## hydroxylated (-111) surface of monoclinic HfO2 with 2.3 terminal and 2.3 bridging OH groups per nm², surface O atom (bonded to H and Hf, and to Si of the adsorbate; 0.1 Å above the adsorbate-free surface's top heavy atom) beside intact adsorbed SiF4, 0.76 nm⁻² coverage
r2SCAN on r2SCAN+rVV10 geometries results
Bader charge of O (ground state): -1.38 e
Bader charge of O (with the core hole, counting its charge): -0.85 e

## alpha-quartz silica (P3221), C–Hf complex (C_Si–Hf_Si), charge state 0
r2SCAN results
Bader charge of O (one atom 0.7 Å from the defect's centre): -1.24 e
Bader charge of O (one atom 2.0 Å from the defect's centre): -1.40 e
Bader charge of O (one atom 2.5 Å from the defect's centre): -1.39 e
Bader charge of O (mean over 2 atoms 2.6 Å from the defect's centre): -1.41 e
Bader charge of O (one atom 2.9 Å from the defect's centre): -1.43 e
Bader charge of O (one atom 3.1 Å from the defect's centre): -1.44 e